Simulation summary

formula & symmetry & case & method & result \\
\hline
Li2SiAs2 & Ibam & - & r²SCAN & zz component of the Li electric-field-gradient tensor in its principal axis system 0.22 ×10²¹ V/m²; EFG asymmetry parameter η at the Li site 0.77; magnitude of e²qQ/h at the Li site 0.211 MHz; max. NQR freq. (Li) 0.116 MHz; zz component of the Si electric-field-gradient tensor in its principal axis system 0.71 ×10²¹ V/m²; EFG asymmetry parameter η at the Si site 0.11 \\
GaTlK$_{2}$Cl$_{4}$ & P2/m & - & r2SCAN+rVV10 & volume 30.1 A^3/atom \\
Bi$_{2}$Rh$_{2}$Ba & P2$_{1}$/m & - & r2SCAN+rVV10 & Ba 5p orbital occupancy per atom 6.0; occupied Ba 5p band center relative to the Fermi level -13.52 eV; Rh 4d orbital occupancy per atom 8.6; occupied Rh 4d band center relative to the Fermi level -2.06 eV; Bi 6s orbital occupancy per atom 1.7; occupied Bi 6s band center relative to the Fermi level -11.23 eV \\
IrFeTi$_{6}$ & I4/mmm & - & r²SCAN & Ti–Fe nearest-neighbor distance 2.64 angstrom; Ti–Ir nearest-neighbor distance 2.64 angstrom; smallest titanium–titanium separation d$_{min}$ 2.82 angstrom \\
CuGd$_{2}$FrS$_{4}$ & Cmcm & - & r2SCAN+rVV10 & electron m* (∥ a) 0.37 m_e; electron effective mass along the b axis 1.2 m_e; m$_{e}$* along c 2.0 m_e \\
PdBa$_{2}$P$_{2}$ & C2/m & - & r2SCAN+rVV10 & bare plasma frequency ω$_{pl}$ 2.00 eV; rms Fermi velocity ⟨v_F²⟩^(1/2) 2.76 ×10⁵ m/s; bulk resistivity × electron mean free path 39.1 ×10⁻¹⁶ Ω m²; lowest free-carrier plasma energy 0.95 eV; largest principal plasma frequency 3.10 eV; figure of merit ρλ along the optimal transport axis 18.5 ×10⁻¹⁶ Ω m² \\
In$_{2}$RhBa & Cmcm & - & r²SCAN & B$_{0}$ 47 GPa \\
Zn$_{2}$RhTi & Pmmn & - & r²SCAN & electronic DOS at the Fermi energy 0.45 per eV per atom \\
In$_{3}$RuLa$_{8}$ & P6$_{3}$mc & 99Ru Mössbauer spectrum & r²SCAN & isomer shift (IS) at the Ru site relative to Ru metal 0.18 mm/s; Mössbauer quadrupole coupling of ruthenium 0.33 mm/s; zz component of the Ru electric-field-gradient tensor in its principal axis system 4.21 ×10²¹ V/m²; EFG asymmetry parameter η at the Ru site 0.00 \\
C$_{4}$H$_{8}$Br$_{2}$N$_{4}$ & P2$_{1}$/c & - & r2SCAN+rVV10 shifted to the HSE06 gap & direct optical absorption onset E$_{onset}$ at 1 μm⁻¹ 4.90 eV; calculated absorption edge offset above E$_{g}$ 0.07 eV; direct optical absorption onset E$_{onset}$ at 10 μm⁻¹ 5.18 eV; α$_{direct}$ at λ = 589 nm 0.00 per μm; η$_{max}$ of an ideal 0.5 μm thick solar cell (direct transitions only) 0.0 % \\
K2InCrBr6 & P21/c & - & r2SCAN+U+rVV10 & net magnetic moment μ 0.00 μ_B/atom \\
AgPt$_{5}$Ni$_{4}$ & P4/mmm & - & r²SCAN & Ni 3d orbital occupancy per atom 8.7; occupied Ni 3d band center relative to the Fermi level -2.10 eV; Pt 5d orbital occupancy per atom 9.0; occupied Pt 5d band center relative to the Fermi level -3.48 eV; Ag 4d orbital occupancy per atom 9.8; occupied Ag 4d band center relative to the Fermi level -4.51 eV \\